Calculated properties

HSE06 run on Mg₂Mn₄Se₄TeS (No. 8) (remark: doubtful: it includes the strain energy of another functional's geometry) finished: energy of formation = -1.10 eV per atom